complex of one nitrogen vacancy and 2 hydrogen atoms near the interface of SiO2 on the polar surfaces of GaN, 1.3 Å into the GaN from interface 1, the Ga face, (0001), of GaN against SiO2; HISS (remark: one site in one model; a metastable level in HSE06; the same calculation in HSE06 missed its lab check); (0/-1) charge transition level above the VBM of GaN 2.81 eV
an O vacancy near the interface of Al2SiO5 on GaN(0001), 2.5 Å into the amorphous Al2SiO5 from interface 2, the N face, (000-1), of GaN against Al2SiO5, at a site bonded to 1 Al + 1 Si; HISS (remark: one site in one model; a metastable level in HSE06; a nearby site is lower; a lower state of another sort isn't counted; not converged with the cell's size; a lower structure may be missing; the same calculation in HSE06 missed its lab check); (+2/+1) charge transition level above the VBM of GaN 2.82 eV
near-interface V_Ga-H defect in a pseudomorphic Al0.25Ga0.75N/GaN(0001) heterostructure, 4.2 Å into the Al0.25Ga0.75N from interface 1, the Ga face, (0001), of GaN against Al0.25Ga0.75N; TASK (remark: one site in one model; the same calculation in HSE06 missed its lab check); (0/-1) charge transition level above the VBM of GaN 0.76 eV; (-1/-2) charge transition level above the VBM of GaN 1.18 eV